Calculated properties

r²SCAN run on Sc₂Br₃ (space group C2/m) finished: magnetization M = 0.0 μB per atom
HSE06 run on LiSrLa5Mo2Tc3O18 (space group P1) finished: magnetization M = 0.1 μB per atom
r2SCAN+rVV10 run on AgAsSe₃ (space group P1̄) finished: magnetization M = 0.0 μB per atom
r²SCAN run on GdIn₃O₆ (space group I2₁2₁2₁) finished: magnetization M = 0.0 μB per atom
r²SCAN run on SmFe10Si2 (space group Immm) (remark: 4f moments left out) finished: magnetization M = 1.9 μB per atom [measured: SmFe10Si2 (ThMn12 type, I4/mmm): saturation moment per atom 1.18 μB (293 K)]
r2SCAN+U run on SrMnGeO₅ (space group Cmce) finished: magnetization M = 0.0 μB per atom
r²SCAN run on K₂HgSn (space group Cmcm) finished: magnetization M = 0.0 μB per atom
r²SCAN run on KBa₃Sr₄Ta₂V₆O₂₄ (space group R3̄m) finished: magnetization M = 0.2 μB per atom
r2SCAN+rVV10 run on CoMn₂S₃ (space group Immm) finished: magnetization M = 0.0 μB per atom
r2SCAN+U run on FeRhO₃ (space group P6₃/mmc) (remark: the magnetic order is undecided) finished: magnetization M = 0.3 μB per atom
r2SCAN+rVV10 run on TiSbTe₄ (space group C2/m) finished: magnetization M = 0.0 μB per atom
r2SCAN+U run on CdFe2HfO6 (space group Pbcm) finished: magnetization M = 0.0 μB per atom
r2SCAN+U run on Ni₃MoO₆ (space group P2₁/c) finished: magnetization M = 0.0 μB per atom
r2SCAN+rVV10 run on In₂Ge₂S₃ (space group Cm) finished: magnetization M = 0.0 μB per atom
r²SCAN run on Ba₃MoN₃ (space group P6₃/m) finished: magnetization M = 0.0 μB per atom
r²SCAN run on CuBSeS (space group Cc) finished: magnetization M = 0.0 μB per atom
r²SCAN run on Ba₂SnO₃ (space group P3̄) finished: magnetization M = 0.0 μB per atom
r2SCAN+rVV10 run on FeCrTe₅ (space group Pnnm) finished: magnetization M = 0.9 μB per atom
r²SCAN run on Mg₃SnP₂Se₂ (space group Pmc2₁) finished: magnetization M = 0.0 μB per atom
r²SCAN run on V₅Ru₂Pt₃ (space group P4/mmm) finished: magnetization M = 0.0 μB per atom
r2SCAN+U run on CaMn₂F₆ (space group I4/mmm) finished: magnetization M = 0.0 μB per atom
r2SCAN+rVV10 run on CuWF₈ (space group P1̄) finished: magnetization M = 0.0 μB per atom
r²SCAN run on ThFe2B2 (space group I4/mmm) finished: magnetization M = 0.0 μB per atom
r²SCAN run on YIrB (space group P2₁2₁2₁) finished: magnetization M = 0.0 μB per atom
r2SCAN+rVV10 run on Pd₅Te₃ (space group R3) finished: magnetization M = 0.0 μB per atom
r²SCAN run on Ni2FeSn (space group Fm-3m) finished: magnetization M = 0.0 μB per atom
r2SCAN+rVV10 run on Y₃S₅ (space group P2₁) finished: magnetization M = 0.0 μB per atom
r²SCAN run on CoAlS₃ (space group Pnma) finished: magnetization M = 0.0 μB per atom
r2SCAN+rVV10 run on CuInO(AsO₄) (space group P2₁/c) (remark: the magnetic order is undecided) finished: magnetization M = 0.1 μB per atom
r2SCAN+rVV10 run on Pd₂SeS (space group I4/mmm) finished: magnetization M = 0.0 μB per atom
r2SCAN+U run on NiCoScF₇ (space group P2₁/c) finished: magnetization M = 0.0 μB per atom
r2SCAN+rVV10 run on Lu2In3P5 (space group Cmc21) finished: magnetization M = 0.0 μB per atom